rev-vdW-DF2 predicts that the band of the Si-F stretch of F bonded to Si (the lower in wavenumber of 2 such; one mode per cell) on α-quartz SiO2(0001) with 9.7 F per nm² (supercell cross-section 1.4 nm²) (remark: such values missed their lab check in r2SCAN+rVV10) has a harmonic wavenumber of 903 cm-1.
PBEsol predicts that the band of the umbrella of CH3 bonded to Si (one mode per cell) at the reacting site after the step SiH3CH3(g) → SiH2CH3* + H* (at the two atoms of one dimer (bare Si and bare Si)) on clean Si(001)-2×1 (2.4 nm² cell) (remark: the product may have lower forms) has a harmonic wavenumber of 1208 cm-1.
rev-vdW-DF2 predicts that the band of the antisymmetric Si-N stretch of N bonded to Hf and two Si (one mode per cell) at the reacting site after the step N-HfCl3* + NH3 → N-HfCl2(NH2)* + HCl (earlier: HfCl4 binds at N-H and loses Cl as HCl) on (0001) face of beta-Si3N4 carrying 6.0 NH2 sites and 6.0 NH sites per nm² (supercell cross-section 1.5 nm²) (remark: such values missed their lab check in r2SCAN+rVV10; the product may have lower forms) has a harmonic wavenumber of 1034 cm-1.
r2SCAN+rVV10 gives a loss peak (mostly the O-H stretch of hydrogen-bonded OH bonded to two Hf; the higher in wavenumber of 2 such) in the infrared difference spectrum (after less before, reacting groups only, field normal to the surface, 20 cm-1 line width) of the step (O)2HfCl2* + H2O → (O)2HfCl(OH)* + HCl (earlier: HfCl4 binds at O-H and loses Cl as HCl, then the grafted group loses Cl as HCl to another O-H) on hydroxylated m-HfO2(-111) with 2.3 terminal and 2.3 bridging OH groups per nm² (supercell cross-section 1.3 nm²) (remark: such values missed their lab check in r2SCAN+rVV10; the product may have lower forms) a harmonic wavenumber of 3471 cm-1.